Formula; Space group; Functional; Shear modulus [GPa]; Young's modulus [GPa]
švenekite (monocalcium arsenate); -; r2SCAN+rVV10; 27; 67
Ba5Bi2O2; P4/mmm; r2SCAN+rVV10; 17; 46
LiRh; P-6m2; GGA-PBEsol; 53; 140
Rb2TeS4; C2/m; r2SCAN+rVV10; 13; 33
Mg3InN; Pm-3m; r²SCAN; 51; 125
CaV2O(PO4)2; Pnma; r2SCAN+U; 52; 132
C49 hafnium disilicide; Cmcm; r²SCAN; 102; 244
NiCd3; P42/mnm; r²SCAN; 26; 70
chalcopyrite zinc silicon diarsenide; -; r²SCAN; 49; 121
Li3Ca2Ni3N3; P2/m; r²SCAN; 38; 99
Mn3Co4Si; I4/mmm; r²SCAN; 127; 319
BaNb7O9; P4/mmm; r²SCAN; 131; 328